trigonal WSn₃S₇Se [No. 156] by rev-vdW-DF2 → mean atomic volume 22.2 Å3/atom
CuAl2B6 [C2/m], -1.2% biaxial strain in the (001) plane by GGA-PBEsol → longest Al bond length in the first coordination shell 2.439 Å, out-of-plane strain normal to (001) 1.345 %
Zr3Ni2Si3 [Cmcm] by GGA-PBE → formation energy per atom -0.93 eV per atom
orthorhombic intermetallic Ag₂Cd [No. 71], (001) in-plane biaxial strain of -2.4% by PET-OMat-S (machine-learned potential) → strain energy Es 7.512 meV per atom, ⟨σ∥⟩ (tension positive) -2.494 GPa
tetragonal Ga₄SbAs₂P [No. 111], +3% equibiaxial strain in (001), other strain components zero by PET-OMAD-S (machine-learned potential) → strain energy Es 17.20 meV per atom, ⟨σ∥⟩ (tension positive) 3.694 GPa
tetragonal calcium copper oxide CaCu₂O₄ [No. 88], -4.5% equibiaxial strain in (001), other strain components zero by BLYP+D3 → CBM effective mass 2.48 m₀
trigonal indium gallium nitride InGaN₂ [No. 156], P3m1 configuration, 38% heteroatomic pairs by GGA-PBE (remark: doubtful: it includes the strain energy of another functional's geometry) → E − E(P3m1 order, 25% unlike pairs) 0.876 meV per atom
Sn₂SSe, isolated sheet by optB88-vdW (remark: doubtful: the k-points may have missed a band edge, or a crossing of bands) → CBM depth below vacuum 3.42 eV
rhombohedral cadmium indium aluminum oxide CdInAlO₄ [No. 160] by GGA-PBEsol → lattice parameter a 3.317 Å, unit-cell parameter c 26.93 Å, ρ_calc 6.178 g/cc, mean nearest-neighbour distance 1.995 Å, shortest In–neighbor distance in the first coordination shell 2.172 Å, longest In bond length in the first coordination shell 2.208 Å
KLiTa2O6 [R3], at 3 GPa by GGA-PBE → lattice parameter a 5.530 Å, unit-cell parameter c 13.91 Å, ρ_calc 6.814 g/cc, mean nearest-neighbour distance 2.011 Å, shortest O–neighbor distance in the first coordination shell 1.915 Å, relative volume change -4.133 %
hexagonal lead zinc selenide PbZnSe₂ [No. 187] by PBE+D3 (remark: doubtful: it includes the strain energy of another functional's geometry) → formation energy per atom -0.39 eV per atom
trigonal CeOTe [No. 156], (112̄0) in-plane biaxial strain of -1.6% by GGA-PBE (remark: doubtful) → electronic density of states near the Fermi level (within about 0.2 eV) 0.733 states/eV per atom, spin polarization P close to the Fermi level 26.86 %
Si2GeO6 [C2] by MACE-MPA-0 (machine-learned potential) → mean atomic volume 13.6 Å3/atom
Ga4TeSeS2 [P3m1], -2% uniaxial strain along [1-100] by PBE+D3(BJ) → mean atomic volume 24.1 Å3/atom
monoclinic yttrium aluminum nitride YAl₃N₄ [No. 6] by GGA-PBE → computed minimum direct band gap 2.970 eV
monoclinic Al₆Ga₂P₇N [No. 8] by HSE06@PBE → computed electronic band gap 1.32 eV